Simulation summary

amorphous InGaZnO4 of low density (5.24 g/cm³), O atom (bonded to 1 In, 1 Ga and 1 Zn; 3.47 Å from the defect) at interstitial H (charge -1; as H on metal; nearest metals Ga at 1.6 Å, Zn at 3.1 Å, Zn at 3.2 Å, Ga at 3.2 Å and Zn at 3.3 Å); DFT-r2SCAN (remark: such values missed their lab check; a learned potential made the glass; usually not the lowest form at this charge); nuclear quadrupole coupling constant C_Q of ¹⁷O: 5.40 MHz; electric field gradient asymmetry parameter: 0.61
Ag at the Mo(110)/TiN(111) coincidence interface with Ti-terminated TiN, one solute atom per 0.98 nm², matched at 14:13 surface cells, rotated by 0.8°, TiN strained by 0.2% and -2.7%; DFT-r2SCAN (remark: this method missed its lab check; an idealized interface, with no sites tried inside the TiN); change in Griffith work of interfacial separation per solute atom (Rice-Wang, negative if embrittling), solute on the TiN fracture surface: -1.43 eV; ΔW_sep/A, solute on the TiN fracture surface: -0.23 J/m2
β-silicon nitride (space group P6₃/m), Ti incorporated on the Si sublattice adjacent to a Si antisite on the N site, charge +3, Cs symmetry, local vibrational mode: the 2nd highest of 4, mostly of atoms other than the defect's Si, in a phonon gap; DFT-r2SCAN (remark: its lab check passed, but had no case like this); Δω_harm (²⁸Si→³⁰Si at defect Si): -0.7 cm⁻¹
the reaction CNCO* → CN* + CO* on Ru(10-15); rev-vdW-DF2 (remark: not checked against measurements); energy of reaction with all species adsorbed separately: -1.60 eV
CoSi₂ (cobalt disilicide) (space group Fm-3m), off-center substitutional Mo at the Co site; LAK + defect scattering theory (remark: not checked against measurements); dρ_0/dc (c → 0): 22.0 μΩ cm per at.%
reaction Ir(C2H4)(Cp)* → Ir(C2H4)* + (Cp)* on Al/Ir-terminated IrAl(110); RPBE//rev-vdW-DF2 (remark: this method puts whole depositions too far uphill); energy of reaction with all species adsorbed separately: -0.15 eV
H₃O⁺-mediated hydrolytic rupture of the Ta–N bond of the oxidized tantalum nitride surface model TaO(OH)₂-NHTaO(OH)₂ in aqueous acid, 3 further explicit waters, etchant at 1 mol/L, hydrolysis; LC-ωPBE-D3(BJ)/SMD//B3LYP-D4 (remark: this method missed its lab check; the metal has fewer neighbors than in many solids, so may react far more easily than its film; the metal may hold too few waters; ωB97M-V's barriers on metals are below measured ones; forms with a further bridge, which can be much lower, were left out); Gibbs free energy barrier at 25 °C (largest rise from the reactants or any preceding minimum): 46.2 kJ mol⁻¹; log10 of the per-bond transition state theory rate in s⁻¹ at 25 °C in 1 M etchant: 4.7
Ag (elemental silver) (space group Fm-3m), substitutional F; DFT-r2SCAN (remark: not checked against measurements); formation energy above that of the most favorable F site: 0.00 eV
solid Al(C5H7O3)3 (C5H7O3 has SMILES COC(=O)C=C(C)[O-]), molecular crystal, space group P-1, 2 formula units per primitive cell; r2SCAN-D4//rev-vdW-DF2 (remark: the same calculation in rev-vdW-DF2 missed its lab check on differences between like compounds); static sublimation energy without vibrational contributions: 133.7 kJ mol⁻¹; molar sublimation enthalpy Δ_subH_m(298 K): 128.7 kJ mol⁻¹; D4 vdW part of the vibrationless sublimation energy: 77.5 kJ mol⁻¹
amorphous SiO₂ with a surface OH density of 4.1 nm⁻², etch step (*O)2SiF2 + COF2(g) → (*O)SiF3 + *OCOF (COF2 breaking the Si-O back bond; once the site has reacted with 1 HF), at the Si that starts bonded to F at 1.57, F at 1.58, O at 1.59 and O at 1.61 Å, whose 1.61 Å bond breaks, 1.45 nm² cell; r2SCAN+rVV10 (remark: one patch of a glass that a learned potential made; one site of one small amorphous model; the surface is metastable, as it has a lower form); bond length d_Si–F in the product for the bond formed in the reaction: 1.57 Å; bond length d_O–C in the product for the bond formed in the reaction: 1.32 Å
monoclinic (P21/c) ZrO2 with uncompensated vacancies on 3.12% of the O sites, clamped to the polar phase's (111) plane at +2% biaxial strain, in its own lowest orientation, Zr32O62 cell; DFT-PBEsol (remark: not checked against measurements); calculated bandgap energy (counting any defect levels): 0.79 eV
Ga₂O₃ (amorphous), Ga atom (bonded to 4 O; 2.60 Å from the defect) at an O vacancy (charge +2; the missing O was bonded to 3 Ga; nearest metals Ga at 2.4 Å, Ga at 2.5 Å, Ga at 2.6 Å, Ga at 3.5 Å and Ga at 3.5 Å); DFT-r2SCAN (remark: not checked against measurements; a learned potential made the glass; includes a lasting rearrangement of the glass; without the cell's charged background, about 0.2 eV higher per unit of positive charge; with the core hole its sign may differ); initial-state Ga 1s core-level binding energy shift relative to the Ga average in the defect-free film: 0.24 eV; initial-state chemical shift of the Ga 1s XPS binding energy from the same atom's defect-free value: -0.01 eV